Calculated properties

Q: What does rev-vdW-DF2 give for the AlN(10-10)-supported Ir_6 cluster (bare support) (lowest-energy structure found, unreacted with the surface) (remark: the same calculation in r2SCAN+rVV10 missed its lab check; a larger cell may hold a lower, longer shape; the flat form isn't level)?
A: The cluster binding energy per atom vs. separated adatoms on the surface (positive = bound) is 1.89 eV, the dissociation energy for loss of one atom as an isolated adatom is 3.00 eV, the ΔE per atom relative to bulk metal is 1.78 eV, the mean adsorption energy per atom relative to free atoms (positive = exothermic) is 5.93 eV, the energy cost of dividing into two surface-bound clusters with 4 and 2 atoms is 3.05 eV and the energy cost of dividing into two surface-bound clusters with 3 and 3 atoms is 2.48 eV.

Q: What does PBEsol give for the ZrN(100)-supported Ti_4 cluster (bare support) (lowest-energy structure found, unreacted with the surface) (remark: the same calculation in r2SCAN+rVV10 missed its lab check; its magnetic state differs between methods)?
A: The cluster binding energy per atom vs. separated adatoms on the surface (positive = bound) is 1.15 eV, the dissociation energy for loss of one atom as an isolated adatom is 2.29 eV, the ΔE per atom relative to bulk metal is 0.81 eV, the mean adsorption energy per atom relative to free atoms (positive = exothermic) is 5.01 eV and the energy cost of dividing into two surface-bound clusters with 2 and 2 atoms is 2.10 eV.

Q: What does RPBE give for a 5-atom Mo cluster on θ-TaN(0001), with a full layer of NH in the places of the next N (lowest form found, unreacted with the surface) (remark: the same calculation in r2SCAN+rVV10 missed its lab check; a much lower form may have been missed; rests on an intact structure that is metastable against reacting with the surface; an idealized termination)?
A: The cluster binding energy per atom vs. separated adatoms on the surface (positive = bound) is 1.07 eV, the dissociation energy for loss of one atom as an isolated adatom is 1.32 eV, the ΔE per atom relative to bulk metal is 2.45 eV, the mean adsorption energy per atom relative to free atoms (positive = exothermic) is 3.20 eV and the energy cost of dividing into two surface-bound clusters with 3 and 2 atoms is 1.69 eV.

Task: estimate the PBEsol result for a 3-atom Ir cluster on chlorinated monoclinic HfO2(-111), with 2.3 terminal Cl and 6.9 bridging Cl per nm² (lowest-energy isomer located, incl. any surface reaction) (remark: the same calculation in r2SCAN+rVV10 missed its lab check; an atom lies within the surface; it reacts with the surface, and a lower structure may well be missing).
Answer: cluster binding energy per atom vs. separated adatoms on the surface (positive = bound) 1.18 eV, ΔE per atom relative to bulk metal 2.26 eV and mean adsorption energy per atom relative to free atoms (positive = exothermic) 6.11 eV

Task: estimate the PBEsol result for a 5-atom Ti cluster on bare TiN(111), ending in Ti (lowest form found, unreacted with the surface) (remark: the same calculation in r2SCAN+rVV10 missed its lab check; the slab's magnetism may be an artefact).
Answer: cluster binding energy per atom vs. separated adatoms on the surface (positive = bound) 0.53 eV, ΔE per atom relative to bulk metal 0.35 eV, mean adsorption energy per atom relative to free atoms (positive = exothermic) 5.47 eV and energy cost of dividing into two surface-bound clusters with 3 and 2 atoms 0.95 eV

Task: estimate the HSE06+D3(BJ)//r2SCAN+rVV10 result for Ru_2 on clean Ge(100)-p(2×2) with buckled dimers (lowest-energy isomer located, incl. any surface reaction) (remark: the same calculation in r2SCAN+rVV10 missed its lab check; an atom lies within the surface; includes the cost of raising sunken adatoms to the surface; it reacts with the surface, and a lower structure may well be missing; the program warned about an electronic state).
Answer: cluster binding energy per atom vs. separated adatoms on the surface (positive = bound) 0.43 eV

Q: What does rev-vdW-DF2 give for Cu_6/Si₀.₅Ge₀.₅(100)-(2×1) with each surface dimer atom capped by one H (lowest-energy structure found, unreacted with the surface) (remark: the same calculation in r2SCAN+rVV10 missed its lab check; an atom lies within the surface; includes the cost of raising sunken adatoms to the surface; a larger cell may hold a lower, longer shape; rests on an intact structure that is metastable against reacting with the surface)?
A: The cluster binding energy per atom vs. separated adatoms on the surface (positive = bound) is 0.72 eV and the dissociation energy for loss of one atom as an isolated adatom is 0.97 eV.

Task: estimate the rev-vdW-DF2 result for Ti_3/α-cristobalite SiO₂(101), F coverage 4.9 per nm² (lowest-energy structure found, unreacted with the surface) (remark: the same calculation in r2SCAN+rVV10 missed its lab check; rests on an intact structure that is metastable against reacting with the surface).
Answer: cluster binding energy per atom vs. separated adatoms on the surface (positive = bound) 2.47 eV, dissociation energy for loss of one atom as an isolated adatom 3.17 eV, ΔE per atom relative to bulk metal 2.64 eV and mean adsorption energy per atom relative to free atoms (positive = exothermic) 2.74 eV

Q: What does PBEsol give for Rh5 cluster on defective freestanding 1L-MoS₂, with 1 of every 16 top-face S atoms missing (lowest-energy structure found, unreacted with the surface) (remark: the same calculation in r2SCAN+rVV10 missed its lab check; each separated part has a vacancy of its own)?
A: The cluster binding energy per atom vs. separated adatoms on the surface (positive = bound) is -0.41 eV and the energy cost of dividing into two surface-bound clusters with 3 and 2 atoms is -0.67 eV.

Q: What does RPBE give for the TaC(100)-supported Ir_6 cluster (bare support) (lowest-energy structure found, unreacted with the surface) (remark: the same calculation in r2SCAN+rVV10 missed its lab check)?
A: The cluster binding energy per atom vs. separated adatoms on the surface (positive = bound) is 0.69 eV, the ΔE per atom relative to bulk metal is 0.84 eV, the mean adsorption energy per atom relative to free atoms (positive = exothermic) is 5.68 eV, the energy cost of dividing into two surface-bound clusters with 4 and 2 atoms is 0.83 eV and the energy cost of dividing into two surface-bound clusters with 3 and 3 atoms is 0.67 eV.

Task: estimate the RPBE result for W_6 on clean tetragonal W₂N(001) (β-Mo₂N structure) (lowest-energy structure found, unreacted with the surface) (remark: the same calculation in r2SCAN+rVV10 missed its lab check; a larger cell may hold a lower, longer shape; rests on an intact structure that is metastable against reacting with the surface; the surface is metastable, as it has a lower form).
Answer: cluster binding energy per atom vs. separated adatoms on the surface (positive = bound) 0.97 eV, dissociation energy for loss of one atom as an isolated adatom 1.29 eV, ΔE per atom relative to bulk metal 1.52 eV, mean adsorption energy per atom relative to free atoms (positive = exothermic) 6.14 eV, energy cost of dividing into two surface-bound clusters with 4 and 2 atoms 2.52 eV and energy cost of dividing into two surface-bound clusters with 3 and 3 atoms 2.38 eV

Q: What does rev-vdW-DF2 give for a supported Re_5 cluster on bare α-Al₂O₃(0001) (lowest-energy structure found, unreacted with the surface) (remark: the same calculation in r2SCAN+rVV10 missed its lab check)?
A: The cluster binding energy per atom vs. separated adatoms on the surface (positive = bound) is 3.80 eV, the dissociation energy for loss of one atom as an isolated adatom is 4.95 eV, the ΔE per atom relative to bulk metal is 2.97 eV, the mean adsorption energy per atom relative to free atoms (positive = exothermic) is 5.11 eV and the energy cost of dividing into two surface-bound clusters with 3 and 2 atoms is 4.87 eV.